DFT results

Formula, System, Method, Remark, Minimum Ru–Ru bond length [Å], Longest Ru–Ru bond [Å], Ru(surface)-Cl(adsorbate) bond distance [Å], Ru(surface)-Sn(adsorbate) bond distance [Å]
clean Ru(0001), "surface Ru atom (bonded to 9 Ru, and to Cl and Sn of the adsorbate; level with the adsorbate-free surface's top heavy atom) beside reacted SnCl4 (split into Sn (on Ru) and 4 × Cl (on Ru)), adsorbate coverage of 0.99 per nm²", r2SCAN+rVV10, other products may be lower, 2.60, 2.75, 2.50, 3.14